Crystal  Space group  System  Functional  Remark  Result
gaseous ZnCl(NMe2)  -  name: chloro(dimethylamido)zinc  binary-encounter-Bethe (BEB) theory on G0W0 levels//ωB97X-D3(BJ)  not checked against measurements  total electron-impact ionization cross section Q_ion(10 eV) 0.260 Å²; total electron-impact ionization cross section Q_ion(12 eV) 0.672 Å²; total electron-impact ionization cross section Q_ion(15 eV) 2.17 Å²; total electron-impact ionization cross section Q_ion(20 eV) 5.23 Å²; total electron-impact ionization cross section Q_ion(30 eV) 9.71 Å²; total electron-impact ionization cross section Q_ion(50 eV) 13.5 Å²
α-cristobalite SiO₂(101) with a single-silanol surface concentration of 4.9 × 10¹⁴ cm⁻²  -  reaction Zn-O-H* + ZrCl4 → Zn-O-ZrCl3* + HCl (next cycle's ligand exchange; following O-H* + ZnMe2 → O-ZnMe* + CH4 and then O-ZnMe* + H2O → O-Zn(OH)* + CH4; the grafted Zn is bonded to one O and one OH of the surface), A_cell = 1.63 nm²  r2SCAN+rVV10  -  vacuum-aligned highest occupied eigenvalue of the initial slab -7.45 eV; slab LUMO energy relative to vacuum before the reaction step -1.85 eV; surface-normal dipole of the simulation cell at the TS minus that of the surface before reaction (positive outwards) -0.25 e Å
4H-SiC  P63mc  Al on Si's site next to P on C's site, 4H polytype, charge 0, on the C site with 4 Si at 1.89 Å and the Si site with 4 C at 1.88 to 1.89 Å, atom: P with 3 Si at 2.13 Å and 1 Al at 2.23 Å, part of the defect  r2SCAN ΔSCF  such values missed their lab check, which had only other elements  P 2p core-level binding energy shift relative to substitutional P on the Si site in charge state +1 -3.92 eV; initial-state contribution to the P 2p core-level shift relative to substitutional P on the Si site in charge state +1 -3.87 eV; P 2p XPS shift due to final-state effects (referenced to phosphorus substituting for silicon in the +1 charge state) -0.05 eV
the aqueous cleavage of the Si-Si bond of Si(SiH3)F2-SiH3 (a cluster model of silicon) by F⁻  -  4 further explicit waters, etchant at 1 mol/L, associative path  PBE0-D3(BJ)/SMD//B3LYP-D4  this method missed its lab check  Gibbs energy of activation at 25 °C taken as the largest increase from the reactants or any preceding minimum 65.0 kJ mol⁻¹; base-10 logarithm of the per-bond Eyring rate in s⁻¹ at 25 °C and an etchant concentration of 1 mol L⁻¹ 1.4
oxygen interstitial close to the amorphous HfO₂/amorphous InGa₃Zn₂O₈ interface  -  0.3 Å deep in a-InGa₃Zn₂O₈ from interface 1, 1 O + 2 Zn bonded in charge state +1, 2 Hf + 2 Zn bonded in charge state -2  r2SCAN meta-GGA  one site in one model; shallow levels aren't counted; includes a wider rearrangement of the stack  thermodynamically stable charge state with EF at the valence band maximum of amorphous InGa₃Zn₂O₈ 1 e; charge state of lowest formation energy at the conduction band minimum of amorphous InGa₃Zn₂O₈ -2 e
TiSi2  Cmcm  Os migration by the vacancy mechanism, on Ti's site, paired with a vacancy of Ti, axes a < c < b  PBEsol on r2SCAN geometries  the same calculation in r2SCAN missed its lab check; an upper bound  extrinsic diffusion activation energy (fixed vacancy concentration) 4.27 eV
near-interface Ga vacancy, Al₂O₃ on (110) In₀.₅Ga₀.₅As  -  5.0 Å into the In0.5Ga0.5As from interface 1, the upper (110) face of In0.5Ga0.5As against Al2O3, at a site bonded to 4 As, Fermi level at the VBM of In0.5Ga0.5As, against α-Ga  HSE06 hybrid DFT  one site in one model; the defect moves or rebonds away from this site; a hybrid's energy for a metal is a doubtful reference; not checked against measurements  formation energy of the defect with charge q = +1 2.28 eV
WS₂  No. 194  2H, (0001)[11̄00] shear, all other stress components relaxed  r2SCAN+rVV10  -  ε⊥ (normal to the slip plane) at shear strain γ = 5.7% 0.7 %; ε⊥ (normal to the slip plane) at shear strain γ = 6.1% 0.7 %; ε⊥ (normal to the slip plane) at shear strain γ = 7% 0.9 %
hydroxylated monoclinic HfO2(-111), with 2.3 terminal OH and 2.3 bridging OH per nm²  -  gain peak (mostly the antisymmetric C-H stretch of CH3 bonded to C; the lower in wavenumber of 2 such) in the infrared difference spectrum (after less before, reacting groups only, field normal to the surface, 20 cm-1 line width) of the step O-H* + AlEt3 → O-AlEt2* + C2H6, 1.3 nm² cell  r2SCAN+rVV10  not checked against measurements; the product may have lower forms  integrated absorption intensity A gained per cell, as for one IR line of equal height 76 km/mol
amorphous In-Ga oxide (In:Ga = 1:5)  -  Ga atom (bonded to 4 O; to 5 O without the defect; 2.27 Å from the defect) at an O vacancy (charge +2; the missing O was bonded to 4 Ga; nearest metals Ga at 2.1 Å, Ga at 2.3 Å, Ga at 2.4 Å, Ga at 2.7 Å and Ga at 3.1 Å)  LAK on r2SCAN geometries  such values missed their lab check; a learned potential made the glass; includes a lasting rearrangement of the glass  ⁷¹Ga quadrupole coupling constant (C_Q) -16.7 MHz
V2AlC  P63/mmc  Cd migration by the vacancy mechanism, on Al's site, paired with a vacancy of Al  PBEsol on r2SCAN geometries  not checked against measurements  impurity–vacancy binding energy (positive if attractive) 0.02 eV
In3AlAs4  P-43m  Ag on Al's site, an ordered alloy, in the growth that favours it most, with chemical potentials relative to the elements of 0 eV for Ag and -1.22 eV for Al  r2SCAN+rVV10 with HSE06 band edges  not converged with the cell's size; not checked against measurements  ΔEf(q = 0) with the Fermi energy at the VBM 1.99 eV
Bi_i in amorphous Ni₅₅W₄₅  -  atom relaxed after insertion at the largest voids, unweighted mean over sites  PBEsol on r2SCAN geometries  the same calculation in r2SCAN missed its lab check; a learned potential made the glass; other atoms move most in some hops; single hops understate the barrier to diffusion  lowest single-hop migration barrier 1.94 eV
clean Ag(111) single-crystal surface  -  ordered monolayer of the phosphonic acid C6H7O3P (R-PO(OH)2 → RPO3H* + ½ H2, R = phenyl)  BEEF-vdW on rev-vdW-DF2 geometries  this kind of calculation missed its lab check  grafting density giving the lowest per-molecule energy (of 3.47, 3.97 and 4.63) 3.97 molecules/nm²
HfZrO4  Pc  Al on Hf's site next to Ga on Hf's site, polar orthorhombic phase, Hf and Zr in alternate (001) planes, charge -1, spin 1/2, about C1 symmetry, nucleus: O with 1 Ga at 1.90 Å, 1 Zr at 2.16 Å and 1 Hf at 2.22 Å, 2.91 Å from the atom with the most spin  HSE06 hybrid DFT  this charge is never the stable one  p-orbital spin population in the atom's PAW sphere 0.020 electrons
gaseous SeMe(tBu)  -  name: (tert-butyl)(methyl)selenium  G0W0@ωB97X-D3(BJ)//ωB97X-D3(BJ)  -  electron binding energy of occupied level 7, numbered downward from the highest with degenerate levels taken together 14.3 eV; electron binding energy of occupied level 8, numbered downward from the highest with degenerate levels taken together 14.8 eV; electron binding energy of occupied level 9, numbered downward from the highest with degenerate levels taken together 15.3 eV; electron binding energy of occupied level 10, numbered downward from the highest with degenerate levels taken together 15.7 eV; electron binding energy of occupied level 11, numbered downward from the highest with degenerate levels taken together 17.8 eV
surface step Ti(CH₃)Cl₃* + Al* → Ti(CH₃)Cl₂* + AlCl* on the Al-terminated Al₃Ti(110) surface carrying 17.1 preadsorbed Al per nm²  -  slab cell with a surface area of 1.4 nm²  r2SCAN+rVV10//rev-vdW-DF2  the same calculation in rev-vdW-DF2 missed its lab check on clean surfaces' barriers; the surface itself rearranges; the layer rearranges into a higher form than its reference, and a lower one may exist; the program warned about an electronic state; the barrier may be too low, as DFT didn't follow the whole path; DFT didn't follow the whole path; the top lies below the separated reactants or products  activation energy relative to the separately adsorbed reactants -0.07 eV
diffusion of N along the fcc Ir Σ5 (210)[001] symmetric tilt GB  -  -  r2SCAN meta-GGA  this method missed its lab check  N_i migration barrier, [001] direction 0.68 eV; N_i migration barrier, [12̄0] direction 1.26 eV
freestanding graphene  -  one impact of a neutral 50 eV Ar atom, normal incidence, impact parameters 1.10 Å and 1.11 Å to two topmost C atoms, T = 0 K, at maximum force on the projectile  RPBE on r2SCAN geometries  not checked against measurements; one trajectory, not a mean  E_pot − E_pot(slab at rest, projectile at ∞) 20.98 eV
V_N–H complex near the Al₂O₃/Al₀.₂₅Ga₀.₇₅N(0001) interface  -  Al₂O₃/Al₀.₂₅Ga₀.₇₅N interface 1, gallium-polar (0001) orientation of the Al₀.₂₅Ga₀.₇₅N, 1.5 Å into the Al₀.₂₅Ga₀.₇₅N  r2SCAN meta-GGA  one site in one model; the passivant doesn't stay bonded at the defect; its depth differs with its charge; this method missed its lab check  O–H separation at charge state +4 1.000 Å; harmonic O–H stretching wavenumber in charge state +4 2954 cm⁻¹; anharmonic oxygen-hydrogen stretching wavenumber, charge +4 2579 cm⁻¹; harmonic ν̃(O–D) for defect charge +4 2151 cm⁻¹; anharmonic fundamental O–²H stretch wavenumber, charge state +4 1950 cm⁻¹
Mo  No. 229  step kink (step edge ∥ [11̄1]) on the (110) surface, unreconstructed vicinal surfaces (17 14 5̄) (kink separation 11.7 Å, terrace width 9.1 Å) and (15 10 3̄) (kink separation 9.9 Å, terrace width 8.7 Å), mean of the step's two kinds of kink  DFT (PBEsol)  the same calculation in r2SCAN+rVV10 missed its lab check  inverse linear density of thermal kinks estimated at 25 °C with no kink–kink interaction 26000 nm; inverse linear density of thermal kinks estimated at 200 °C with no kink–kink interaction 290 nm; inverse linear density of thermal kinks estimated at 400 °C with no kink–kink interaction 30 nm
hydroxylated α-Al2O3(1-102), with 4.1 terminal OH and 4.1 bridging OH per nm²  -  band of the bend of OH bonded to three Al (the lower in wavenumber of 2 such; 3 modes per cell) at the reacting site before the step O-H* + SiMe3(NMe2) → O-SiMe3* + HNMe2, 1.2 nm² cell  r2SCAN+rVV10  such values missed their lab check in r2SCAN+rVV10  intensity-weighted band center in the harmonic approximation 1107 cm⁻¹; ω_harm (D in place of H) 798 cm⁻¹
rutile TiO₂  -  Al_Ti–Mg_Ti center, charge 0, spin 1/2, about C1 symmetry, nucleus: O with 1 O at 1.33 Å, 1 Al at 2.04 Å and 1 Ti at 2.23 Å, with the most spin  HSE06 hybrid DFT  a lower, rearranged state exists  p-orbital spin population in the atom's PAW sphere 0.402 electrons
hexagonal GaN  -  P_N–V_Ga center, charge -3, Cs symmetry, local vibrational mode: the highest of 3, in a phonon gap  HSE06 at r2SCAN's lattice  its lab check passed, but had no case like this  vibrational frequency in the harmonic approximation 430 cm⁻¹